Computed values

Compound  Symmetry  Case  Theory  Result
β-tin elemental silicon  I41/amd, no. 141  ε_[110] = +2.4%, uniaxial  GGA-PBE  mean density of states in a window of roughly ±0.2 eV centred on EF 0.358 states/eV per atom; mean Fermi velocity ⟨vF⟩ 12.72 10⁵ m/s; tension-positive uniaxial stress 3.940 GPa
tetragonal Bi2GaTl  P4/mmm, no. 123  -  LAK  mean density of states in a window of roughly ±0.2 eV centred on EF 0.456 states/eV per atom